First-principles data

gaseous BH2(CF3) (name: (trifluoromethyl)borane) was studied in binary-encounter-Bethe (BEB) theory on G0W0 levels//ωB97X-D3(BJ) (remark: not checked against measurements), where its electron-impact ionization rate coefficient (Maxwellian electrons, kT = 2 eV) equals 2.5e-17 m³/s, its electron-impact ionization rate coefficient (Maxwellian electrons, kT = 3 eV) equals 3.9e-16 m³/s, its electron-impact ionization rate coefficient (Maxwellian electrons, kT = 5 eV) equals 4.3e-15 m³/s and its electron-impact ionization rate coefficient (Maxwellian electrons, kT = 10 eV) equals 3.3e-14 m³/s.